Computed values

Task: estimate the RPBE + defect scattering theory result for off-center F on the Si site in Mo$_{3}$Si (Pm$\bar{3}$n, cubic) (remark: not checked against measurements).
Answer: dρ_0/dc (c → 0) 15.2 μΩ cm per at.%

Task: estimate the rev-vdW-DF2//r2SCAN+rVV10 result for O-covered Al(111) at a coverage of 29.0 O atoms/nm², starting from the clean surface (0.83 nm² surface cell) (remark: a rebuilt layer, which a real surface needn't reach; r2SCAN+rVV10 missed its lab check on level shifts).
Answer: electronic work function 3.09 eV and modification-induced work function change, ΔΦ -1.15 eV

Q: What does rev-vdW-DF2 give for SiCl$_{4}$(s) (molecular solid, P21/c, 4 f.u. per primitive cell, assumed isostructural with the germanium analogue)?
A: The mean Si–Cl bond distance is 2.035 Å, the minimum intermolecular Cl–Si distance is 4.01 Å and the shortest nonbonded Cl...Cl distance between molecules is 3.67 Å.

Task: estimate the HSE06-D3(BJ) on r2SCAN+rVV10 geometries result for one H2 molecule on free-standing monolayer h-BN with a ten-atom hole (two fused rings) whose 8 rim atoms each carry one H (the relaxed defect's two sides differ, and one is called the upper) (remark: r2SCAN+rVV10 missed its lab check on the few such cases measured; partly strain, at r2SCAN+rVV10's lattice constant).
Answer: saddle-point energy for passage through the sheet, referenced to the gas phase 0.063 eV and barrier to pass through the sheet from its physisorption well on the upper side 0.127 eV

Task: estimate the r2SCAN+rVV10 result for one Ru atom on a free-standing 1H-MoSe$_{2}$ monolayer with a top-bottom Se vacancy pair at the closest possible separation (as adsorbed).
Answer: net atomic charge of Ru from Bader analysis 0.02 e, m$_{Hirshfeld}$(Ru) 1.83 Bohr magnetons, total magnetic moment 2 Bohr magnetons and d$_{min}$(Ru–Mo) 2.56 Å

Q: What does r2SCAN-D4//ωB97X-D3(BJ) give for the gas-phase dissociative ionization e⁻ + Hf(MeCp)(NMe2)2 → Hf(NMe2)2 + MeCp⁺ + 2 e⁻ (remark: not checked against measurements; a ground state's spin is unsure)?
A: The thermochemical threshold E$_{th}$(0 K) is 12.15 eV.

Task: estimate the LAK on r2SCAN geometries result for an O atom (bonded to 3 Ga; to 3 Ga and 1 Zn without the defect; 3.30 Å from the defect) at an O vacancy holding two H (charge 0; as two H on metals; the missing O was bonded to 1 In, 1 Ga and 1 Zn; nearest metals Zn at 2.6 Å, In at 2.6 Å, Ga at 2.7 Å, Zn at 2.9 Å and Zn at 3.2 Å) in a-InGaZnO$_{4}$ (low density, 5.53 g/cc) (remark: such values missed their lab check; a learned potential made the glass).
Answer: ¹⁷O quadrupolar coupling constant C_Q 4.15 MHz

Task: estimate the DFT (LDA) result for perovskite CaTiO$_{3}$ with 1 Ca replaced by La and 1 Ti by Ga in a supercell of 8 formula units (one SQS realization, zero-stress geometry, s.g. P1, a ≤ b ≤ c in pseudocubic notation) (remark: not checked against measurements; the cell is polar, so this may be a frozen ferroelectric's response; includes local shifts around the defects).
Answer: ionic contribution to the polarization based on formal charges 1.7 μC/cm2